Compound; Space group; System; Theory; Remark; Formation energy from the elements [eV atom⁻¹]
Nb5V2CN6; P3m1; -; rSCAN; doubtful: it includes the strain energy of another functional's geometry; -1.19
Zr₂TiSnTe₈; P2/m, no. 10; 2D slab, layer number N = 1; HSE06+D3(BJ); doubtful: it includes the strain energy of another functional's geometry; -0.51
double perovskite Ca₂NiWO₆; -; -; HSE; -; -2.52
IrNiCu₄; P4/mmm, no. 123; -; GGA-PBEsol; -; 0.10
ordered Hf₁.₅Zr₀.₅CN; C2/m, no. 12; -; PET-OMAD-S (machine-learned potential); -; -1.54
VOF3; Cmc21; -; rVV10; -; -2.77
Y₃IrNi₂Al₃; P-62m, no. 189; -; PET-OMat-S (machine-learned potential); -; -0.70
ordered CsLiSe₀.₇₅S₀.₂₅; Cm, no. 8; -; r²SCAN; -; -1.22
La₇YO₁₂; Pm, no. 6; -; GGA-PBEsol; -; -3.41
HfTiZnN; Cmcm, no. 63; -; PET-OMAD-S (machine-learned potential); -; -1.21
TiSiC₂; R3m, no. 160; -; r²SCAN; -; -0.28
Ta₆FeIr; Pm-3, no. 200; -; r²SCAN; -; -0.23